Computed values

BaBi2O4 (space group Cmcm) by MACE-MPA-0 (machine-learned potential) => mean atomic volume 18.0 Å³/atom
orthorhombic AgAlSeTe (space group No. 24) by DFT-r2SCAN => mean atomic volume 27.6 Å³/atom
Al4PAs3 (space group Amm2), at 4 GPa by DFT-PBEsol => mean atomic volume 21.2 Å³/atom
NaRuO3 (space group R-3c) by DFT-HSE06 => enthalpy of formation -1.18 eV/atom